Compound & Symmetry & Functional & Largest sphere-integrated spin magnetisation [μ_B] \\
\hline
TiScGe & P4/nmm, no. 129 & r2SCAN & 0.68 \\